DFT results

Compound & Space group & Theory & Remark & Mixing energy relative to ZnSnSb2 and ZnSnP2 in the I-42d structure [meV per atom] \\
\hline
Zn4Sn4SbP7 & P1 & PBE0 & doubtful: it includes the strain energy of another functional's geometry & 23.32 \\